Fr2Na3I2Cl3 (Cm) by HLE17 -> mean electron effective mass 0.41 m_e
potassium metaarsenate (KAsO3) (R-3, no. 148) by GW (G0W0@r2SCAN) -> calculated band gap 5.92 eV